Simulation summary

We ran r²SCAN+rVV10 on the (010) surface of LuTe3 (Cmcm) (ending in 2 Te over Lu) and found that its cleavage energy is 24.0 meV/Å² and its directionally averaged tensile surface stress is 0.0 N/m. We ran r²SCAN+rVV10 on the (001) facet of tetragonal CH5B9Br5Cs (P4/nmm) (top layer H, then C, 4 H, 4 B and 4 B) and found that its cleavage energy is 13.4 meV/Å² and its directionally averaged tensile surface stress is 0.0 N/m. When the (100) surface of KC6HO4Cl2·2H2O (P21/c) (ending in half a plane of H over O) is calculated with r²SCAN+rVV10, the cleavage energy is 26.6 meV/Å² and the directionally averaged tensile surface stress is 0.2 N/m. We ran r²SCAN+rVV10 on the (0001) facet of rhombohedral SrBi2Te4 (R-3m) (top layer Te, then Bi) and found that its cleavage energy is 18.5 meV/Å² and its directionally averaged tensile surface stress is 0.2 N/m. We ran r²SCAN+rVV10 on the (001) facet of orthorhombic MoTe2 (Cmce) (top layer Te, then Mo, pattern: 2 of 2 that end so) and found that its cleavage energy is 21.1 meV/Å² and its directionally averaged tensile surface stress is 0.1 N/m. We ran r²SCAN+rVV10 on the (001) facet of orthorhombic C7H6NNaO3S2 (P212121) (top layer H, then CH) and found that its cleavage energy is 12.8 meV/Å² and its directionally averaged tensile surface stress is 0.1 N/m. When the (0001) facet of trigonal SiH (P-3m1) (top layer H, then Si) is calculated with r²SCAN+rVV10, the cleavage energy is 10.1 meV/Å² and the directionally averaged tensile surface stress is 0.1 N/m. We ran r²SCAN+rVV10 on the (0001) surface of CaAl6(SO4)4(OH)12 (R-3m) (ending in O (out of 4 O) over S, 3 O (out of 4 O) and 3 H) and found that its cleavage energy is 52.9 meV/Å², its energy of the lowest unoccupied surface state below the CBM is 0.15 eV and its directionally averaged tensile surface stress is 0.0 N/m. When the (001) facet of triclinic AgSb2F12 (P-1) (top layer F, then F and SbF) is calculated with r²SCAN+rVV10 (remark: The electron affinity lies outside the usual range, so it may be wrong), the cleavage energy is 17.6 meV/Å² and the directionally averaged tensile surface stress is 0.0 N/m. We ran r²SCAN+rVV10 on the (0001) facet of trigonal AlGeTe3 (P-31m) (top layer 3 Te, then Ge) and found that its cleavage energy is 16.9 meV/Å² and its directionally averaged tensile surface stress is 0.0 N/m. We ran r²SCAN+rVV10 on the (0001) facet of trigonal WSeS (P-3m1) (top layer S, then W) and found that its cleavage energy is 24.2 meV/Å² and its directionally averaged tensile surface stress is 0.0 N/m. When the (001) facet of tetragonal V3O6(AsO4) (P-4m2) (top layer 5 O, then V) is calculated with r²SCAN+rVV10, the cleavage energy is 25.0 meV/Å² and the directionally averaged tensile surface stress is 0.5 N/m.